DFT results

formula	case	method	remark	shortest Ir–X distance (X = any atom) [angstrom]
interstitial Ir in amorphous La2O3	charge +3 e, most stable site in each amorphous cell, cell-averaged	r²SCAN	this method missed its lab check; a learned potential made the glass	1.88
extra Ir atom in OSG (SiCOH) in which one quarter of the bridges are CH2	charge +3 e, most stable site in each amorphous cell, cell-averaged	r²SCAN	this method missed its lab check; the glass is a bond-switching model	1.72